According to PBEsol on rescaled r²SCAN geometries, (110) cleavage of RuTi in Pm-3m (cleaved between atomic layers 2.17 Å apart, each surface terminated by both Ru and Ti) (remark: not checked against measurements) has a relaxed work of separation (both faces together, in the 1×1 cell) of 5.71 J/m², a rigid work of separation (both faces together, unrelaxed) of 5.98 J/m² and a peak traction (in rigid separation, estimated at r2SCAN's peak opening) of 36.8 GPa.
According to r²SCAN+rVV10 on r²SCAN geometries, (01-11) cleavage of SiO2 in P3121 (α-quartz structure, with a stepped cut in a cell of 7.31 × 9.83 Å at 110°) (remark: not checked against measurements; the slab may have begun to change phase, so it may depend on the thickness; the clean faces are a reconstruction, which may need heat to form; may depend on the slab's thickness; the indices depend on the axes' setting, which may be turned 180° about c from the usual one) has a relaxed work of separation (both faces together, for the lowest structure found in r2SCAN) of 2.48 J/m².
At the PBEsol on rescaled r²SCAN geometries level, cleavage on the (100) plane of ZnTe in F-43m (cut between atomic planes 1.53 Å apart, with Zn outermost on one side and Te on the other) (remark: not checked against measurements; the clean faces are a reconstruction, which may need heat to form; may depend on the slab's thickness) shows a relaxed work of separation (both faces together, in the 1×1 cell) of 2.20 J/m².
According to RPBE on rescaled PBEsol geometries, cleavage on the (01-12) plane of Co in P63/mmc (cut between atomic planes 0.97 Å apart) (remark: not checked against measurements) has a relaxed work of separation (both faces together, in the 1×1 cell) of 4.53 J/m², a rigid work of separation (both faces together, unrelaxed) of 4.65 J/m² and a peak traction (in rigid separation, estimated at PBEsol's peak opening) of 29.3 GPa.
At the r²SCAN+rVV10 on r²SCAN geometries level, (111) cleavage of InP in F-43m (cleaved between atomic layers 2.56 Å apart, one surface In-terminated and the other P-terminated) (remark: not checked against measurements; may depend on the slab's thickness) shows a relaxed work of separation (both faces together, in the 1×1 cell) of 2.82 J/m² and a rigid work of separation (both faces together, unrelaxed) of 2.85 J/m².
At the r2SCAN meta-GGA level, (111) cleavage of PbTe in Fm-3m (cleaved between atomic layers 1.89 Å apart, one surface Te-terminated and the other Pb-terminated) (remark: not checked against measurements; may depend on the slab's thickness) shows a relaxed work of separation (both faces together, in the 1×1 cell) of 1.395 J/m², a rigid work of separation (both faces together, unrelaxed) of 2.12 J/m² and a rigid work of separation per broken bond of 0.82 eV.
According to RPBE on rescaled r²SCAN geometries, (211) cleavage of CuBe in Pm-3m (cleaved between atomic layers 1.09 Å apart, each surface terminated by both Cu and Be) (remark: not checked against measurements) has a relaxed work of separation (both faces together, in the 1×1 cell) of 3.54 J/m², a rigid work of separation (both faces together, unrelaxed) of 3.90 J/m² and a peak traction (in rigid separation, estimated at r2SCAN's peak opening) of 24.4 GPa.
At the HSE06 on r²SCAN geometries level, (0001) cleavage of ZnO in P63mc (wurtzite structure, non-planar stepped cut through a 6.48 by 6.48 Å in-plane cell, included angle 60°) (remark: not checked against measurements; may depend on the slab's thickness) shows a relaxed work of separation (both faces together, for the lowest structure found in r2SCAN) of 2.89 J/m².
According to r2SCAN meta-GGA, (111) cleavage of FeAl in Pm-3m (cleaved between atomic layers 0.82 Å apart, one surface Fe-terminated and the other Al-terminated) (remark: not checked against measurements; a lower, probably false magnetic state was set aside) has a relaxed work of separation (both faces together, in the 1×1 cell) of 6.59 J/m², a rigid work of separation (both faces together, unrelaxed) of 6.87 J/m², a peak traction (in rigid separation) of 39.8 GPa, an opening at the peak traction of 0.65 Å and a rigid work of separation per broken bond of 0.50 eV.
At the r²SCAN+rVV10 on r²SCAN geometries level, (111) cleavage of PbSe in Fm-3m (cleaved with a step, in-plane cell dimensions 4.37 × 7.57 Å) (remark: not checked against measurements; may depend on the slab's thickness) shows a relaxed work of separation (both faces together, for the lowest structure found in r2SCAN) of 1.053 J/m².
According to r²SCAN+rVV10 on r²SCAN geometries, cleavage through a sheet of Co on Rh sites in the (111) plane of Rh in Fm-3m (4.0 Co per nm² or 1 per 4 primitive cells of the plane, neutral cell, cut between atomic planes 2.19 Å apart) (remark: not checked against measurements; r2SCAN probably overstates the clean faces' magnetism) has a relaxed work of separation (both faces together) of 5.25 J/m².